DFT results

C4H6AuF6N2P in Pa-3 (+2% uniaxial strain along [110]) was studied in r²SCAN+D3(BJ) (remark: doubtful: the cells may differ in a second way, such as a distortion that only some of them made, so their differences needn't come from the stated change), where its energy relative to the unstrained cell equals -0.478 meV/atom.
GaAl3N2P2 in P3m1 (ε_biax = +0.75% in the (11-20) plane) was studied in r²SCAN, where its energy relative to the unstrained cell equals 1.232 meV/atom and its mean in-plane stress, positive in tension equals 1.851 GPa.
Within MACE-MPA-0 (machine-learned potential), Y2NiZn in P21/m (uniaxial strain ε = +0.8% along [001]) is found to have an energy relative to the unstrained cell of 0.119 meV/atom and a uniaxial stress, positive in tension of 0.244 GPa.
PdO2F in C2221 (-3% biaxial strain in the (010) plane) was studied in PET-OMAD-S (machine-learned potential), where its energy relative to the unstrained cell equals 9.943 meV/atom and its mean in-plane stress, positive in tension equals -4.968 GPa.
rock-salt YN (ε_biax = -1.5% in the (111) plane) was studied in BEEF-vdW, where its energy relative to the unstrained cell equals 7.887 meV/atom and its mean in-plane stress, positive in tension equals -5.716 GPa.
Within PET-OMat-S+D3(BJ) (machine-learned potential), BeHgZn2Se4 in R3m (uniaxial strain ε = +3% along [0001]) is found to have an energy relative to the unstrained cell of 6.398 meV/atom and a uniaxial stress, positive in tension of 3.041 GPa.
Within PET-OMat-S (machine-learned potential), Pb2Sn2S3Te in Pmm2 (-3.6% uniaxial strain along [100]) is found to have an energy relative to the unstrained cell of 4.800 meV/atom and a uniaxial stress, positive in tension of -1.474 GPa.
RuAl2 in I4/mmm (uniaxial strain ε = -2% along [110]) was studied in WC, where its energy relative to the unstrained cell equals 5.387 meV/atom and its uniaxial stress, positive in tension equals -6.288 GPa.
ordered Hg0.6Zn0.4S in R3m (ε_biax = -1% in the (11-20) plane) was studied in r²SCAN, where its energy relative to the unstrained cell equals 1.580 meV/atom and its mean in-plane stress, positive in tension equals -1.033 GPa.
Within PET-OMAD-S (machine-learned potential), Ba2SrWO6 in C2/m (ε_biax = +2.25% in the (010) plane) is found to have an energy relative to the unstrained cell of 8.702 meV/atom and a mean in-plane stress, positive in tension of 3.776 GPa.
Within PET-OMAD-S (machine-learned potential), a sheet of ScSbSe3 (-0.8% biaxial strain in its plane) is found to have an energy relative to the unstrained cell of 0.926 meV/atom and a mean in-plane stress, positive in tension of -0.708 N/m.
HfNi6Ge6 in P6/mmm (+1.5% biaxial strain in the (0001) plane, other dimensions held) was studied in MACE-MPA-0 (machine-learned potential), where its energy relative to the unstrained cell equals 6.131 meV/atom and its mean in-plane stress, positive in tension equals 4.562 GPa.
La4RhAg3 in Pmm2 (ε_biax = -2.25% in the (100) plane) was studied in PET-OMat-S (machine-learned potential), where its energy relative to the unstrained cell equals 4.610 meV/atom and its mean in-plane stress, positive in tension equals -1.175 GPa.
Within GFN1-xTB (tight binding), spinel Si3N4 ((111) biaxial strain, ε_∥ = +3%, ε_⊥ = 0) is found to have an energy relative to the unstrained cell of 29.46 meV/atom and a mean in-plane stress, positive in tension of 16.30 GPa.
SrMg2Hg6 in Immm (+3.6% biaxial strain in the (001) plane) was studied in PET-OMAD-S (machine-learned potential) (remark: doubtful: it relaxed to a cell whose proportions differ from the given one's by over 8%), where its energy relative to the unstrained cell equals 8.226 meV/atom and its mean in-plane stress, positive in tension equals 1.381 GPa.
Within r²SCAN, Ge5C7 in Cm (ε_biax = -2.4% in the (001) plane) (remark: doubtful) is found to have an energy relative to the unstrained cell of 14.61 meV/atom.
Within PET-OMat-S (machine-learned potential), Y3Sc2SiTe5 in C2/m (ε_biax = +0.8% in the (010) plane) is found to have an energy relative to the unstrained cell of 1.346 meV/atom and a mean in-plane stress, positive in tension of 0.819 GPa.
Within r²SCAN+D3(BJ), Sb3S3O2 in I4/mmm ((001) biaxial strain, ε_∥ = -4.5%, ε_⊥ = 0) is found to have an energy relative to the unstrained cell of 66.87 meV/atom and a mean in-plane stress, positive in tension of -14.03 GPa.
Within optPBE-vdW, NaScS2 in R-3m (uniaxial strain ε = +3% along [11-20]) is found to have an energy relative to the unstrained cell of 5.413 meV/atom and a uniaxial stress, positive in tension of 2.941 GPa.
Ne in Im-3m (+3% biaxial strain in the (001) plane) was studied in rVV10, where its energy relative to the unstrained cell equals -0.185 meV/atom and its mean in-plane stress, positive in tension equals 0.024 GPa.
Sb2AsTe in C2/m (+1.5% shear deformation between [010] and [100]) was studied in CHGNet 0.3.0 (machine-learned potential) (remark: doubtful), where its energy relative to the unstrained cell equals -14.04 meV/atom and its shear stress equals 0.009 GPa.
AgGaS2 in P3m1 (uniaxial strain ε = +1.5% along [11-20]) was studied in GGA-PBEsol, where its energy relative to the unstrained cell equals 0.798 meV/atom and its uniaxial stress, positive in tension equals 0.970 GPa.
Within PET-OMat-S (machine-learned potential), Fe7Mn3 in P3m1 (+4.5% shear deformation between [0001] and [11-20]) is found to have an energy relative to the unstrained cell of 7.093 meV/atom and a shear stress of 4.829 GPa.
Within PET-OMat-S (machine-learned potential), Zr2WTi2C5 in R3m (-1% uniaxial strain along [0001]) is found to have an energy relative to the unstrained cell of 1.397 meV/atom and a uniaxial stress, positive in tension of -3.899 GPa.
Within PET-OMat-S (machine-learned potential), PdCo2Pt5Ni2 in P2/m (+2% uniaxial strain along [100]) is found to have an energy relative to the unstrained cell of 3.713 meV/atom and a uniaxial stress, positive in tension of 4.220 GPa.
Within SevenNet-0 (machine-learned potential), ScTaO4 in Cmmm (+2% uniaxial strain along [010], other dimensions held) is found to have an energy relative to the unstrained cell of 3.621 meV/atom and a uniaxial stress, positive in tension of 4.534 GPa.
ordered Si0.3Ge0.7 in I-4m2 (ε = +2.4% along [100], all other strain components zero) was studied in Tersoff (force field), where its energy relative to the unstrained cell equals 6.276 meV/atom and its uniaxial stress, positive in tension equals 3.793 GPa.
TiVN2 in R-3m (uniaxial strain ε = -1.2% along [11-20]) was studied in GFN1-xTB (tight binding), where its energy relative to the unstrained cell equals 0.671 meV/atom and its uniaxial stress, positive in tension equals -2.986 GPa.
Within GGA-PBEsol, SnGe2SiSe8 in P-4 (ε_biax = -1% in the (100) plane) is found to have an energy relative to the unstrained cell of 0.914 meV/atom and a mean in-plane stress, positive in tension of -0.505 GPa.
ordered Hg0.25Zn0.75S in P3m1 (ε_biax = -1% in the (0001) plane) was studied in CHGNet 0.3.0 (machine-learned potential), where its energy relative to the unstrained cell equals 1.287 meV/atom and its mean in-plane stress, positive in tension equals -0.909 GPa.
Within rev-vdW-DF2, cyclododecasulfur (S) (ε_biax = +0.8% in the (010) plane) is found to have an energy relative to the unstrained cell of 0.106 meV/atom and a mean in-plane stress, positive in tension of 0.163 GPa.
SrTlO6I in P312 (ε = -3% along [1-100], all other strain components zero) was studied in GGA-PBEsol, where its energy relative to the unstrained cell equals 8.058 meV/atom and its uniaxial stress, positive in tension equals -5.324 GPa.